First-principles data

Formula	Space group	Method	Result
Mn$_2$Ge	P6$_3$/mmc, #194	GGA-PBEsol	theoretical E$_g$ 0.00 eV
CaMg$_3$Te$_4$	Pm$\bar{3}$m, #221	GGA-PBEsol	bulk modulus 47 GPa